Calculations on the reaction NiCp(NO)* → Ni(Cp)* + NO* on Al/Ni-terminated NiAl(110) precovered with 12.8 Al per nm² (periodic surface cell of 0.94 square nanometres) with harmonic transition-state theory on r2SCAN+rVV10//rev-vdW-DF2 (remark: the same calculation in rev-vdW-DF2 missed its lab check on clean surfaces' barriers; the surface itself rearranges; may be too fast, as any rise to the separated fragments isn't counted) yield a log10(kf/s⁻¹) at 200 °C of 3.8, a log10(kf/s⁻¹) at 300 °C of 5.3, a log10(kf/s⁻¹) at 400 °C of 6.3 and a log10 of the reactive uptake coefficient per gas-surface collision at T = 300 °C of 0.0.
Calculations on *CH₃CH → *CH₂CH + *H on the Al/Ru-terminated RuAl(110) facet with harmonic transition-state theory on RPBE//rev-vdW-DF2 yield a log10(kf/s⁻¹) at 200 °C of 12.3, a log10(kf/s⁻¹) at 300 °C of 12.5, a log10(kf/s⁻¹) at 400 °C of 12.6 and a log10 of the reverse reaction rate per site in s⁻¹ at unit coverages and 300 °C of 8.8.
With harmonic transition-state theory on rev-vdW-DF2, we obtain for the reaction RhCp(CO)* → Rh(CO)* + (Cp)* on Rh(111) (remark: this method missed its lab check on barriers; an adsorbate's ring lies on the surface, and has nearly left its metal; DFT didn't follow the whole path) a log10(kf/s⁻¹) at 200 °C of 5.7, a log10(kf/s⁻¹) at 300 °C of 7.0 and a log10(kf/s⁻¹) at 400 °C of 8.0.
With harmonic transition-state theory on RPBE//rev-vdW-DF2, we obtain for CH₃OH(ads) → CH₃(ads) + OH(ads) on Cl-covered Ru(0001), initial Cl coverage 5.9 atoms nm⁻² (periodic surface cell of 1.02 square nanometres) a log10(kf/s⁻¹) at 200 °C of -9.2, a log10(kf/s⁻¹) at 300 °C of -5.3, a log10(kf/s⁻¹) at 400 °C of -2.5, a log10 of the reverse reaction rate per site in s⁻¹ at unit coverages and 300 °C of -5.2 and a base-10 logarithm of the reaction probability per incident gas molecule at 300 °C, if not blocked by the layer of -21.3.